Computed values

- BaSrMo2O6 [#123]: r²SCAN, with independent particles 365 nm k value of the film 0.08, n (film, λ = 365 nm) 1.87